Computed values

r2SCAN run on LaTaRu2 [P4/mmm] finished: spectral extent of optical hyperbolicity = 0.00 eV, average imaginary part of the interband relative permittivity (800–2500 nm) = 38
r2SCAN run on Pd6ZnAs [P4/mmm] finished: modulus of rigidity (G) = 40.7 GPa, Young's modulus = 113 GPa, Poisson's ratio ν = 0.39, density = 10.9 g/cm^3, K = 171 GPa, elastic anisotropy index Aᵁ = 1.6